1. H_i in amorphous InGaZnO₄ generated with a cooling rate of 3 K/ps, 168-atom sample no. 8, Fermi level at the conduction band minimum, against ½H2: HSE06 (remark: a learned potential made the glass; not checked against measurements) E_f at the most stable site (q = +1) -0.97 eV, minimum formation energy across sites in the -1 charge state, excluding non-hydride configurations at -1 0.63 eV
2. H interstitial in amorphous In-Ga-Zn-O (In:Ga:Zn = 4:2:3), 168-atom sample no. 4, Fermi level at the conduction band minimum, against ½H2: HSE06 (relaxed in HSE06) (remark: a learned potential made the glass; not checked against measurements) E_f at the most stable site (q = +1) -1.45 eV, minimum formation energy across sites in the -1 charge state, excluding non-hydride configurations at -1 0.58 eV